Simulation summary

Calculations on Zr2MoCN2 (P3m1, No. 156) with PBE (remark: doubtful: it includes the strain energy of another functional's geometry) yield a formation energy of -1.07 eV per atom.

With PET-MAD-S 1.6 (machine-learned potential), we obtain for hcp Li (P63/mmc, No. 194) (uniaxial [11-20] strain of +2%, laterally clamped) an energy relative to the unstrained cell of 0.621 meV/atom and a uniaxial stress, positive in tension of 0.437 GPa.

With PBE+D3(BJ), we obtain for RbKH4N2 (Pm, No. 6) (under uniaxial strain of +0.75% in the [100] direction) (remark: doubtful) a hole mass (harmonic mean over directions) of 1.541 m_e.

With PBE, we obtain for In4Ga3BN8 (Pm) a volume of 13.0 Å³ per atom.